DFT results

At the PBE level, a neutral Cu_Ga center in ordered CuAl0.5Ga0.5O2 in No. 164 (pure-element reservoirs, 32-atom supercell) shows a formation energy of 3.28 eV.
At the r²SCAN+D3(BJ)-ATM level, TaW7N8 in No. 6 shows a density of states within about 0.4 eV of the Fermi level of 0.460 states/eV per atom.
According to PBEsol, a (110) slab of zinc-blende CdTe (11.5 Å thick film) has a mean distance to the nearest neighbour of 2.774 Å, a distance between the film's outermost nuclei of 9.590 Å and a shortest distance between two atoms of 2.754 Å.
At the PBEsol level, a Ge_Tl center in LiCa2Tl in No. 225 (substitution level 1/8) shows a lattice constant a of 7.567 Å, a mean distance from the doped site to its 8 nearest neighbours of 3.210 Å and a change in volume per atom of -1.753 %.